Formula, Symmetry, System, Method, Volumetric strain [%]
tetragonal ordered Ga0.2Al0.8N, I4/m, P = 4 GPa, r2SCAN meta-GGA, -1.419
tetragonal AgCuHgSnTe4, I-4, P = 8 GPa, r2SCAN meta-GGA, -12.08
trigonal ordered Ga0.5Al2.5N2P, P3m1, P = 1.5 GPa, r2SCAN meta-GGA, -1.006
LiIO3, P63, at 10 GPa, r2SCAN meta-GGA, -16.10
Ta3Tl, P4/mmm, at 3 GPa, r2SCAN meta-GGA, -1.710
In3Al3P2Sb4, P3m1, at 6 GPa, r2SCAN meta-GGA, -8.482
tetragonal ordered In0.5Ga0.5N, P-4m2, P = 5 GPa, r2SCAN meta-GGA, -2.819
2H-ScCuO2, -, P = 2.5 GPa, r2SCAN meta-GGA, -1.681
tetragonal ordered AlP0.5As0.5, P-4m2, P = 4 GPa, r2SCAN meta-GGA, -4.278
rhombohedral Te2Se, R3m, P = 1 GPa, r2SCAN+D3(BJ), -3.318
trigonal ordered Sc0.5In0.5N, P3m1, P = 12 GPa, r2SCAN meta-GGA, -11.66
BaCu2GeS4, P3121, at 1 GPa, r2SCAN meta-GGA, -1.481
rhombohedral Sc2S3, R-3, P = 1.5 GPa, r2SCAN meta-GGA, -2.142
trigonal ZrHf2SSe5, P3m1, P = 0.5 GPa, r2SCAN+rVV10, -1.588
TiPtS2Se2, P-3m1, at 4.5 GPa, r2SCAN+D3(BJ), -9.044
rhombohedral Be2Zn3SSe4, R3m, P = 6 GPa, r2SCAN meta-GGA, -6.885